First-principles data

crystal  space group  system  method  volume [Å^3/atom]
ordered Sn$_{0.5}$Si$_{0.125}$Ge$_{0.375}$  P3m1  under biaxial strain of -1.5% in the (0001) plane  PBE  29